Simulation summary

Calculations on the gas-phase electron-impact dissociative ionization e + SiHClI2 → SiHI2⁺ + Cl + 2e with PBE0-D3(BJ)//ωB97X-D3(BJ) (remark: not checked against measurements) yield a minimum energy thermochemically required for the reaction at 0 K of 11.81 eV.
With HSE06 (relaxed in HSE06), we obtain for interstitial fluorine in amorphous indium gallium zinc oxide (In:Ga:Zn = 3:2:1) (Fermi level at the conduction band minimum, against ½F2) (remark: a learned potential made the glass; not checked against measurements) a site-to-site standard deviation of the formation energy in charge state -1 of 0.27 eV.
With r2SCAN ΔSCF on r2SCAN+rVV10 geometries, we obtain for an O atom (in C6H17HfN2O; bonded to H and Hf, and to Hf of the surface) of the adsorbed product of the step O-Hf(NEtMe)3* + H2O → O-Hf(NEtMe)2(OH)* + HNEtMe (earlier: Hf(NEtMe)4 binds at O-H and loses NEtMe as HNEtMe) on HfO2(001) (monoclinic, hydroxylated, bridging OH at 7.6 nm⁻²) (coverage 0.95 per nm²) (remark: not checked against measurements; the product may have lower forms) an O 1s core-level shift with respect to O bound to 2 H atoms in gaseous H2O of -2.97 eV, an O 1s BE shift, initial-state part (reference: O bonded to 2 H in gas-phase H2O) of 0.26 eV and a screening term in ΔE_B(O 1s) relative to O bound to 2 H in H2O(g) of -3.23 eV.
With r2SCAN+rVV10, we obtain for a gain peak (mostly the rock of CH3 bonded to N; the lower in wavenumber of 2 such) in the infrared difference spectrum (after less before, reacting groups only, field normal to the surface, 20 cm-1 line width) of the step Si-H* + Hf(NMe2)4 → Si-Hf(NMe2)3* + HNMe2 on H/Si0.5Ge0.5(100)-(2×1) with two H per dimer (one on each atom) (1.2 nm² cell) (remark: not checked against measurements; this method's intensities are noisy on Si and Ge, and weak ones by twofold or more; one random arrangement of the alloy; the product may have lower forms) an IR band strength gained per cell, quoted for a single line with the same peak height of 6.3 km/mol.
With r2SCAN+rVV10, we obtain for MoOCl4 adsorbed on a full inhibitor layer of acetic acid (bound by AcOH → C2H3O* + O* + ½ H2; 3.9 per nm²) on bare Mo(110) (1.54 nm² cell) a closest Cl···Mo contact, Cl of the molecule to Mo of the surface of 2.61 Å, an elevation of the precursor's Mo above the highest non-hydrogen atom of the undisturbed layer of 0.9 Å and a Q_Bader(adsorbate) of -0.79 e.
With r2SCAN on HSE06 geometries, we obtain for V_Mg in magnesium oxide (MgO) (charge +1, spin 3/2, about C2v symmetry, nucleus: O with 6 Mg at 2.07 to 2.15 Å, 2.95 Å from the atom with the most spin, mean of 4 alike) (remark: HSE06, which gave the structure, may spread the hole too far; in a test radical the isotropic part was over 25% off the all-electron value) a ¹⁷O Fermi contact term of -1.20 MHz and an axial component of the ¹⁷O hyperfine tensor, (A∥ − A_iso)/2 of -1.99 MHz.
Calculations on the gas-phase dissociative electron attachment e⁻ + MoOCl(OiPr) → MoO(OiPr) + Cl⁻ with r2SCAN-D4//ωB97X-D3(BJ) (remark: not checked against measurements) yield a minimum energy thermochemically required for the reaction at 0 K of 0.82 eV.
Calculations on the H_i–O_N center in sinoite (disilicon dinitride oxide) (charge +1, spin 1/2, about C1 symmetry, nucleus: N with 3 Si at 1.69 to 1.75 Å, 2.53 Å from the atom with the most spin) with r2SCAN on HSE06 geometries (remark: this charge is never the stable one) yield a ¹⁴N quadrupole coupling constant e²qQ/h of -2.20 MHz and a net spin within the atom's Voronoi cell of 0.037 electrons.
Calculations on the first intermediate in the aqueous cleavage of the Si-N bond of Si(NHSiH3)2F-NHSiH3 (a cluster model of silicon nitride) by acid hydrolysis with H3O⁺ (3 further explicit waters, etchant at 1 mol/L, associative path; at this point: adduct) with B3LYP-D4/C-PCM yield a Si(central)–N(leaving) bond length of 1.711 Å, a Si–O bond distance (new bond) of 1.893 Å and a bond angle between the newly attached and departing groups of 90 deg.
With r2SCAN on r2SCAN+rVV10 geometries, we obtain for a Mo atom (in ClMoO2; bonded to 2 O and Cl, and to 3 O of the surface) of the adsorbed product of the step MoO2Cl2 → MoO2Cl* + Cl* on clean rutile SnO2(110) (coverage 0.78 per nm²) (remark: the product may have lower forms) a ground-state QTAIM charge of Mo of 2.65 e.
With LAK + Boltzmann transport with a constant relaxation time, we obtain for MnP-type rhodium germanide (r2SCAN structure, axes b < a < c) (remark: the same calculation in r2SCAN missed its lab check on Hall coefficients for a constant mean free path; a component's sign depends on the scattering that is assumed; so anisotropic that a polycrystal's value can lie far from the mean) a low-field ordinary Hall constant at 295 K for a field applied along the a direction (positive if hole-like) of 3.14 ×10⁻¹⁰ m³/C, an ordinary Hall coefficient for B ∥ b and ω_cτ ≪ 1 at 295 K (R_H < 0 for electrons) of -1.09 ×10⁻¹⁰ m³/C, an ordinary Hall coefficient R_0 in the low-field limit (T = 295 K, H ∥ c, negative for electrons) of 3.31 ×10⁻¹⁰ m³/C and a direction-averaged initial slope dρ_H/dB of the ordinary Hall resistivity at 295 K (negative if electron-like) of 1.79 ×10⁻¹⁰ m³/C.
Calculations on w-GaN:Y with Y at 16.7% of cation sites ((0001) film at +3% biaxial strain, one quasi-random Ga40Y8N48 cell, uniform polarization reversal through the layered hexagonal structure) with HSE06 on r2SCAN+rVV10 geometries (remark: not checked against measurements) yield a polarization reversal barrier of 328.5 meV per formula unit.
With r2SCAN+rVV10, we obtain for polar orthorhombic (Pca21) HfO2 with V on 6.25% of the cation sites and N on 3.12% of the anion sites (stress-free, one quasi-random Hf30V2O62N2 cell) (remark: not checked against measurements) an arithmetic mean of the Voigt and Reuss bulk moduli of 192 GPa and an arithmetic mean of the Voigt and Reuss shear moduli of 109 GPa.
Calculations on the ligand transfer O* + SF4 → O-SF3* + F*, which hands F to a top Si atom (originally bonded to 4 O) on a-SiO2, 1.4 free OH per square nanometre (1.45 nm² cell) with HSE06-D3(BJ)//r2SCAN+rVV10 (remark: not checked against measurements; one patch of a glass that a learned potential made; the site is in a strained three-membered ring; the surface is metastable, as it has a lower form) yield an initial-state adsorption energy E_ads (negative values indicate binding) of -0.45 eV.
With r²SCAN, we obtain for As in place of Si at the CoSi(001) (B20) / TiN(111) (Ti-terminated) coincidence interface (substituting on the most compressed Si site, one solute atom per 1.15 nm², matched at 6:15 surface cells, rotated by 0°, TiN strained by 1.5% and -2.4%) (remark: not checked against measurements; an idealized interface, with no sites tried inside the TiN; the host has moments that may be an artifact; the interface was relaxed in a higher electronic state) an impurity segregation energy with respect to a substitutional lattice site in bulk CoSi (negative if bound) of -0.07 eV.
Calculations on the gas-phase dissociative electron attachment e⁻ + GaCl3(NHMe2) → GaCl2(NHMe2) + Cl⁻ with ωB97M-V//ωB97X-D3(BJ) (remark: not checked against measurements) yield a minimum energy thermochemically required for the reaction at 0 K of 0.96 eV.
With RPBE//rev-vdW-DF2, we obtain for CH2NH2* → CH2* + NH2* on Co(0001) a transition-state energy relative to the adsorbed reactant of 0.99 eV.
Calculations on InMe3 adsorbed on hydroxylated α-Al2O3(0001), with 15.3 bridging OH per nm² (coverage 0.73 per nm², intact) with r2SCAN+rVV10 yield an energy cost of deforming the surface to its adsorbed geometry of 0.16 eV, a deformation energy of the adsorbate of 0.29 eV, an interaction energy between the distorted adsorbate and distorted surface of -1.74 eV and an adsorption energy contribution from nonlocal vdW correlation of -0.42 eV.
With transition-state theory on HSE06-D3(BJ)//r2SCAN+rVV10, we obtain for the reaction [C5H7O2]* + HfCp(NMe2)3 → NMe2* + [C5H7O2]Hf(C5H5)(NMe2)2 (HfCp(NMe2)3 = (cyclopentadienyl)tris(dimethylamido)hafnium) at a full inhibitor layer of acetylacetone (enol) (bound by Hacac + NH2* → C5H7O2* + NH3; 3.4 per nm²), less one molecule per cell, on amorphous Si3N4 with 4.3 NH2 and 4.3 NH per nm² (1.16 nm² cell, gas at 10 Pa) (remark: not checked against measurements; from a constrained structure, not a true saddle; its edge-sharing tetrahedra may be unusually reactive; one patch of a glass that a learned potential made; the slab has a lower form; with estimated vibrations) a decadic logarithm of the rate coefficient in s⁻¹ for reaction out of the adsorbed state at 250 °C of -32.8.
Calculations on interstitial Ni in wurtzite GaN (space group P63mc) (in its lowest form at each charge) with HSE06 (remark: not checked against measurements) yield an Ω_rel for q = +1 with E_F at the valence-band maximum of 11.2 Å^3, a relaxation volume in charge state +1 with the Fermi level at the conduction band minimum of 17.3 Å^3, a ∂E^f/∂ε_biax, (001) plane, tensile ε > 0, q = +1, E_F = VBM of -233 meV/%, a minimum ∂E_form/∂ε over orientations, uniaxial tension along [100] with lateral relaxation, charge state +1, Fermi level at E_v of -87 meV/% and a formation energy change per unit tensile strain under [100] uniaxial stress, highest value over orientations, q = +1, E_F at the valence band maximum of -63 meV/%.
Calculations on the reaction C2H4* → 2 CH2* on Mo/N-terminated β-Mo2N(001) with harmonic transition-state theory on RPBE//rev-vdW-DF2 yield a log10 of the forward rate coefficient in s⁻¹ at 200 °C of -1.0, a log10 of the forward rate coefficient in s⁻¹ at 300 °C of 1.5, a log10 of the forward rate coefficient in s⁻¹ at 400 °C of 3.3, a 300 °C reverse rate constant per site at unit coverages, log10(k/s⁻¹) of 0.9 and a log10 of the reactive sticking coefficient at 300 °C of -10.6.
With LAK on r2SCAN geometries, we obtain for an In atom (bonded to 6 O; to 5 O without the defect; 3.59 Å from the defect) at interstitial H (charge -1; as H on metal; nearest metals In at 1.8 Å, Zn at 2.0 Å, Ga at 2.9 Å, Ga at 3.0 Å and Ga at 3.2 Å) in amorphous InGaZnO4 (remark: such values missed their lab check, which had only other elements; a learned potential made the glass; usually not the lowest form at this charge; includes a lasting rearrangement of the glass) a ¹¹⁵In quadrupolar coupling constant C_Q of -283 MHz.
Calculations on the reaction Ti(CH3)Cl3(g) + [AlCl3]2(g) + 7/2 H2(g) → TiAl(s) + Al(CH3)Cl2(g) + 7 HCl(g) with ωB97M-V with measured sublimation enthalpies and rev-vdW-DF2's formation energy of the solid (remark: this method missed its lab check) yield a reaction enthalpy ΔH at T = 298 K of 7.18 eV.
Calculations on gaseous SiFBrI (name: bromofluoroiodosilyl radical) with ωB97X-D3(BJ) yield a zero-point energy E_ZP of 0.139 eV.